{"formula": "WFe2Ni", "sg": "I-4m2", "case": "(100) surface, 3.6 Å film", "xc": "SOGGA", "computed electronic band gap [eV]": 0.0}
{"formula": "monoclinic CaZnAs", "sg": "C2/m, No. 12", "case": "(010) slab, 10.5 Å slab", "xc": "LDA", "electron affinity χ [eV]": 3.3}
{"formula": "rock salt ScN", "case": "Re_Sc, 3.7% Re substitution", "xc": "PBEsol", "cell length a [Å]": 4.448, "mean dopant–neighbour distance over the 6 closest atoms [Å]": 2.153, "ΔV/V (per-atom volumes) [%]": -1.169}
{"formula": "ZnIrF6", "sg": "R-3", "case": "neutral Cu interstitial, 32-atom cell, from the pure elements", "xc": "PBEsol", "energy of formation [eV]": 0.7}
{"formula": "monoclinic La₂ZnSi", "sg": "P2₁/m, No. 11", "xc": "PBEsol", "enthalpy of formation [eV atom⁻¹]": -0.5}
{"formula": "tetragonal Ti₂MoAl", "sg": "P4/mmm, No. 123", "case": "Al_Ti×, supercell of 32 atoms", "xc": "HSE06", "N(E) within ~0.4 eV of EF [states/eV per atom]": 0.482}
{"formula": "tetragonal IrPt", "sg": "P4/nmm, No. 129", "case": "(100) slab, 9.6 Å slab", "xc": "PBEsol", "N(E) within ~0.2 eV of EF [states/eV per atom]": 1.431}
{"formula": "Ti4FeRh", "sg": "P4/mmm", "xc": "PBEsol", "computed electronic band gap [eV]": 0.0}